Formula, Space group, observed, Functional, Remark, Result
Ag3BiS3, P-1, -, r2SCAN+rVV10, -, computed energy gap 1.23 eV
Y(OH)F2·H2O, C2/m, -, r2SCAN+rVV10, -, ρ_calc 3.64 g/cm³; formation energy ΔE_cp relative to the most competing phases 14 meV atom⁻¹; E_coh 4.89 eV atom⁻¹
Cs2CuNbSe4, Fddd, -, HSE06, -, computed minimum direct energy gap 2.91 eV
iron phosphate, Pna2_1, "FePO4 (α, P3121): density = 3.05 g/cm³", r2SCAN, -, ρ_calc 2.19 g/cm³; formation energy ΔE_cp relative to the most competing phases 31 meV atom⁻¹; E_coh 5.32 eV atom⁻¹
U5Ce2O13, R-3m, -, r2SCAN+U, the magnetic order is undecided, net magnetic moment μ 0.50 μB per atom
LuLiO2, P2/m, -, PBE0, -, volume per atom 12.6 Å³ per atom
cesium ruthenate, C2/m, -, r2SCAN+rVV10, -, maximum atomic magnetic moment μ_max 0.79 μB; J_s 0.00 T; energetic preference for ferromagnetism over the lowest-lying alternative ordering -3 meV per magnetic atom
CrLi2F6, P4_2/mnm, -, r2SCAN, -, formation enthalpy -3.00 eV atom⁻¹